First-principles data

1. RbSeS4 [P-1]: r²SCAN+rVV10 shifted to the HSE06 gap refractive index at 589 nm for light polarized at 21° to a 2.36, refractive index for 589 nm light polarised at an angle of 33° to the b-axis 2.49, refractive index n for 589 nm light polarised at 11° to the c axis 3.32